DFT results

Within r²SCAN, Zr3SiO in Cmcm is found to have a bulk modulus of 162 GPa. Experimentally, ZrSiTe (P4/nmm) has a density of 6.309 g/cm³ (tetragonal, X-ray density from lattice parameters). Within LDA, zirconium silicon telluride in P4/nmm is found to have a density of 6.74 g/cm³, an energy above competing phases of -64 meV/atom and a states at Fermi level of 0.09 per eV per atom. Within r²SCAN, Fe6Ge2B in P-62m is found to have an energy of formation of -0.10 eV per atom. indium monosulfide in P63/mmc (carriers: holes) was studied in a thermal average over PBEsol's bands (fitted to HSE06's), where its holes' conductivity mass on HSE06's bands equals 0.622 mₑ. La3AlO6 in R-3 was studied in HSE06, where its energy of formation equals -3.33 eV per atom. Ta3AlB8 in P6/mmm was studied in r2SCAN, intrinsic part, bands filled at 300 K, where its spin Hall conductivity in r2SCAN with the spin along its own flow equals 120 ħ/e S/cm and its spin Hall conductivity in r2SCAN equals -457 ħ/e S/cm. Within r2SCAN+rVV10, Sc3BO6 in Cmc21 is found to have a largest acousto-optic figure of merit for longitudinal sound of 0.42 10⁻¹⁵ s³/kg, a largest Brillouin figure n⁷p²/ρv of 42.7 10⁻⁹ m² s/kg, a change of the mean refractive index with pressure of 0.45 10⁻³ per GPa and a largest stress-optic coefficient of 3.62 per TPa. Within HSE06, Ba2Mg2Sb3 in C2/m is found to have a calculated least direct gap of 0.78 eV. Within r2SCAN+U, TbCrGeO5 in Pbam (remark: 4f moments left out) is found to have a net moment of 0.00 μB per atom. PtTe2 in P-3m1 was studied in Meep, on r2SCAN+D4, where its wire-grid extinction ratio at 365 nm equals 21.4 dB and its wire-grid transmittance at 365 nm equals 66 %. The (0001) facet of Cd4Ta2O9 in P-3c1 was studied in r²SCAN, where its ionization potential equals 5.74 eV. BaLaAlO4 in P212121 was studied in HSE06, where its calculated band gap equals 6.07 eV. TiV2O4 in Cmmm was studied in r2SCAN+U, where its bulk modulus equals 127 GPa. The (110) surface of Ta3Si in P42/n was studied in r²SCAN, where its surface energy equals 2.43 J/m². Within r²SCAN, As4Se5 in P21 is found to have a net moment of 0.00 μB per atom. Within r²SCAN, ZrAuIn in P-62m is found to have a bulk modulus of 124 GPa. Within r2SCAN+rVV10 with the gap of HSE06, with independent particles, spinel tin nitride in Fd-3m (gap: HSE06, wavelength: 193, period: 100, width: 30, height: 100) is found to have a film's refractive index n at 193 nm of 2.87 and a film's extinction coefficient k at 193 nm of 0.97. LiCaAl3N4 in I41/a was studied in r²SCAN, where its lattice thermal conductivity along a at 300 K by the Boltzmann equation in r2SCAN equals 3.58 W/(m K), its lattice thermal conductivity along b at 300 K by the Boltzmann equation in r2SCAN equals 3.58 W/(m K), its lattice thermal conductivity along c at 300 K by the Boltzmann equation in r2SCAN equals 4.94 W/(m K), its free path beyond which half of the heat is carried at 300 K by the Boltzmann equation in r2SCAN equals 12.3 nm, its mean lattice thermal conductivity with one isotope of each element at 300 K by the Boltzmann equation in r2SCAN equals 4.08 W/(m K) and its share of the heat-carrying phonons' scattering that is by four-phonon collisions at 300 K by the Boltzmann equation in r2SCAN equals 13.4 %. Within r²SCAN, Zr2NiAl3 in R-3m is found to have a density of 5.37 g/cm³, an energy above competing phases of 8 meV/atom, a cohesive energy of 5.10 eV/atom and a states at Fermi level of 0.27 per eV per atom. Within r²SCAN, Ba3(BO3)P in P63/mmc is found to have a lattice thermal conductivity in its best direction at 300 K by the Boltzmann equation in r2SCAN of 1.84 W/(m K). tetraindium tritelluride in Pnnm was studied in strained cells' levels (r2SCAN, without spin-orbit coupling), where its holes' deformation potential equals 2.6 eV. Within r²SCAN, Sr2Rh12Si7 in P-6 is found to have a density of 8.43 g/cm³, an energy above competing phases of -9 meV/atom, a cohesive energy of 5.71 eV/atom and a states at Fermi level of 0.48 per eV per atom. Within Boltzmann equation in r2SCAN, Al2SiS in I-42d is found to have a share of the lattice thermal conductivity that is tunnelling between modes at 300 K by the Boltzmann equation in r2SCAN of 1.30 %, a ratio of the best direction's lattice thermal conductivity to the worst's at 300 K by the Boltzmann equation in r2SCAN of 1.02, a lattice thermal conductivity in its worst direction at 300 K by the Boltzmann equation in r2SCAN of 23.68 W/(m K), a mean width of the phonons, as a share of their frequency, at 300 K by the Boltzmann equation in r2SCAN of 0.85 % and a mean lattice thermal conductivity in r2SCAN at 300 K of 23.99 W/(m K). The (321) facet of CsCl-type thallium iodide in Pm-3m was studied in r²SCAN, where its surface energy equals 0.14 J/m².